crystal  symmetry  functional  result
monoclinic ThVO4F  C2/m  r2SCAN shifted to the HSE06 gap  absorption threshold for vertical transitions at α = 1 μm⁻¹ 4.90 eV; calculated blueshift of the absorption onset from the bandgap 0.26 eV; absorption threshold for vertical transitions at α = 10 μm⁻¹ 5.20 eV; absorption coefficient at 589 nm from direct transitions 0.00 per μm; theoretical maximum power conversion efficiency of a 0.5 μm thick solar cell from direct absorption 0.0 %
Cs3Ba2US6  C2/m  r2SCAN+rVV10  formation energy relative to the convex hull 0.0 meV per atom; E_coh 4.53 eV atom⁻¹; ρ 4.55 g/cm^3; ΔH_f (incl. SOC) -1.935 eV atom⁻¹
spinel FeRh2S4  -  DFT (r2SCAN)  d(log moment)/d(log volume) 0.51; incompressibility K 105 GPa
Ba2SnIr3O12  C2  DFT (r2SCAN)  calculated energy gap 0.2 eV
RhCu5  C2/m  DFT (r2SCAN)  rhodium 4d occupation number per atom 8.7; occupied Rh 4d band centre relative to E_F -2.17 eV; copper 3d occupation number per atom 9.8; occupied Cu 3d band centre relative to E_F -2.74 eV
WNi2Rh  I-4m2  DFT (r2SCAN)  imaginary part of the interband dielectric function at 0.5 eV 36; imaginary part of the interband dielectric function at 0.75 eV 37; imaginary part of the interband dielectric function at 1 eV 35; imaginary part of the interband dielectric function at 1.25 eV 37; imaginary part of the interband dielectric function at 1.5 eV 37; imaginary part of the interband dielectric function at 2 eV 35
hexagonal LaMg4Zn  P-62m  DFT (r2SCAN)  imaginary part of the interband dielectric function at 3 eV 8.5; imaginary part of the interband dielectric function at 5 eV 3.6
monoclinic LaPd3Si2  C2/m  DFT (r2SCAN)  mean Bader atomic volume of lanthanum 20.5 Å3; mean Bader atomic volume of palladium 18.6 Å3; mean Bader atomic volume of silicon 14.9 Å3
hexagonal Ca2ZnSn3  P6_3/mmc  DFT (r2SCAN)  NN Zn–Sn separation 2.62 Å; smallest tin–tin separation d_min 2.90 Å; NN Ca–Sn separation 3.25 Å
tetragonal MgInRhO4  P4_122  DFT (r2SCAN)  CBM effective mass 1.00 m_0
hexagonal NbCoRu  P6_3/mmc  DFT (r2SCAN)  volume per atom 14 Å^3/atom
RbLiTiS3  C2/c  DFT (r2SCAN)  hole effective mass at 18° from [101] 0.46 m_0; hole effective mass at 16° from [10−1] 1.1 m_0; hole effective mass along b 17 m_0
tetragonal AuGeP2  I-42d  DFT (r2SCAN)  product of resistivity and electron mean free path along the least favourable axis 18.2 ×10⁻¹⁶ Ω m²
Sr2IrPt3As4  P-4m2  DFT (r2SCAN)  mean Bader atomic volume of strontium 17.5 Å3; mean Bader atomic volume of iridium 22.2 Å3; mean Bader atomic volume of platinum 22.5 Å3; mean Bader atomic volume of arsenic 18.1 Å3
BaNi(SeO3)2  C2/c  r2SCAN+U  linear pressure coefficient of E_g 54.0 meV/GPa; calculated band gap volume deformation potential -2.18 eV; calculated volume deformation potential of the minimum direct band gap -2.72 eV; d(log moment)/d(log volume) -0.09; incompressibility K 40.4 GPa
WMo2  C2/m  DFT (r2SCAN)  tungsten 5d occupation number per atom 4.8; occupied W 5d band centre relative to E_F -3.15 eV; molybdenum 4d occupation number per atom 5.2; occupied Mo 4d band centre relative to E_F -3.04 eV
triclinic AmMoO4Br  P-1  DFT (r2SCAN)  oxygen 2p occupation number per atom 4.7; barycentre of the filled part of the O 2p band referenced to the valence band edge E_v -3.97 eV; bromine 4p occupation number per atom 5.4; barycentre of the filled part of the Br 4p band referenced to the valence band edge E_v -1.67 eV
orthorhombic Au4InSnBi2  Imma  DFT (r2SCAN)  imaginary part of the interband dielectric function at 3 eV 5.8; imaginary part of the interband dielectric function at 5 eV 3.3
Ti4CoAu  P4/mmm  DFT (r2SCAN)  single-crystal elastic constant C11 247 GPa; single-crystal elastic constant C12 67.6 GPa; single-crystal elastic constant C13 119 GPa; single-crystal elastic constant C33 191 GPa; single-crystal elastic constant C44 89.8 GPa; single-crystal elastic constant C66 59.0 GPa
tetragonal LiZrP  I4/mmm  DFT (r2SCAN)  small-sphere absorption in water over the 400–700 nm range 20 μm²/μm³; small-sphere absorption in water over the 700–1350 nm range 5.9 μm²/μm³
Zn3Ti2O7  Cmc21  r2SCAN shifted to the HSE06 gap  absorption threshold for vertical transitions at α = 1 μm⁻¹ 4.33 eV; calculated blueshift of the absorption onset from the bandgap 0.08 eV; absorption threshold for vertical transitions at α = 10 μm⁻¹ 4.46 eV; absorption coefficient at 589 nm from direct transitions 0.00 per μm; theoretical maximum power conversion efficiency of a 0.5 μm thick solar cell from direct absorption 0.0 %
orthorhombic VRuIrPt  Pmmm  DFT (r2SCAN)  mean imaginary part of the interband dielectric function from 800 to 2500 nm 65
CsLaMnS3  Cmcm  r2SCAN+rVV10  hole effective mass along the a axis 2.2 m_0; hole effective mass along [001] 5.4 m_0; hole effective mass along b 7.3 m_0
tetragonal SrMgSn  P4/nmm  hybrid DFT (HSE06)  bandgap calculated with spin–orbit coupling (SOC) 0.00 eV
Ca4Mn3O3(BO3)3(CO3)  P63  r2SCAN+U  oxygen 2p occupation number per atom 5.1; barycentre of the filled part of the O 2p band referenced to the valence band edge E_v -4.10 eV
ScAlSe3  Pnma  r2SCAN+rVV10  Al quadrupolar coupling magnitude 1.67 MHz; highest Al NQR frequency 0.459 MHz
orthorhombic KTl2SrBr5  Cmc2_1  r2SCAN+rVV10  barycentre of the filled part of the Br 4p band referenced to the valence band edge E_v -1.51 eV
hexagonal Zr3RhIr2Al3  P-62m  DFT (r2SCAN)  compression modulus 171 GPa
tetragonal Cs2TlCu2Cl7  I4/mmm  r2SCAN+rVV10  volume per atom 26 Å^3/atom
trigonal Ru2Pt  P-3m1  DFT (r2SCAN)  imaginary part of the interband dielectric function at 3 eV 21; imaginary part of the interband dielectric function at 5 eV 5.8
tetragonal Ca4YS5  I4/mmm  DFT (r2SCAN)  daylight transmittance of a 10 nm film 94 %; width of the energy range where the principal components of Re ε differ in sign 0.46 eV; mean imaginary part of the interband dielectric function from 800 to 2500 nm 4.1
tetragonal GdOI  P4/nmm  r2SCAN+rVV10  hole effective mass in the ab plane 0.57 m_0; hole effective mass along [001] 2.2 m_0